Simulation summary

## HgZn₇S₄Se₄ [P3m1]
LDA results
calculated energy gap: 0.15 eV

## Lu2HfN3 [P-3m1]
optB88-vdW results
calculated energy gap: 0.00 eV

## CdSiBi2 [I-42d], -2% uniaxial strain along [100]
HSE06 results
calculated energy gap: 0.00 eV

## Ir4Cu3 [R3], at 5 GPa
r²SCAN results
calculated energy gap: 0.00 eV